| crystal | space group | system | functional | result |
|---|---|---|---|---|
| Hf4CN3 | R-3m | (01-18) surface | RPBE | *CO adsorption energy ΔE from RPBE -0.609 eV |
| cubic perovskite RbPaO₃ | - | - | r²SCAN | bulk modulus B 143 GPa |